First-principles data

When the (101) ZnRhTm surface (space group Pnma, orthorhombic) (slab: large) is calculated with the study of adsorption in BEEF-vdW (on RPBE's structures), the spread of the adsorption energy of C over BEEF-vdW's ensemble is 0.40 eV.

When the (130) Ni6Ca3Sb4As2 surface (space group Immm, orthorhombic) is calculated with the study of adsorption in BEEF-vdW (on RPBE's structures), the spread of the adsorption energy of C over BEEF-vdW's ensemble is 0.23 eV, the spread of the adsorption energy of CH3 over BEEF-vdW's ensemble is 0.09 eV and the spread of the adsorption energy of C less that of CH3 over BEEF-vdW's ensemble is 0.25 eV.